First-principles data

| Compound | System | Method | Remark | Result |
|---|---|---|---|---|
| diamond cubic Si | defect pair of a substitutional indium dopant and a substitutional zinc dopant, charge 0, spin 1/2, about Cs symmetry, nucleus: Si with 4 Si at 2.36 to 2.37 Å, 3.82 Å from the atom with the most spin, mean of 2 alike | PBEsol on HSE06 geometries | the cell is far too small for this state | site spin magnetisation (Voronoi-cell integration) 0.014 electrons |
| 4H-SiC | defect pair of nitrogen substituting for carbon and the silicon vacancy, 4H polytype, charge -2, spin 1/2, on the hexagonal site of C and the quasi-cubic site of Si, about C1 symmetry, nucleus: Si with 4 C at 1.84 to 1.90 Å, 1.84 Å from the atom with the most spin | HSE06 hybrid DFT | - | site spin magnetisation (Voronoi-cell integration) 0.015 electrons; PAW-sphere s spin population of the atom -0.003 electrons; Np↑ − Np↓ in the atom's PAW sphere -0.008 electrons; integrated d spin density inside the atomic PAW sphere 0.013 electrons |